Calculated properties

Compound, Symmetry, Case, Theory, Cell volume per atom [A^3/atom]
InBN2, P-4m2, at 3 GPa, PBEsol, 10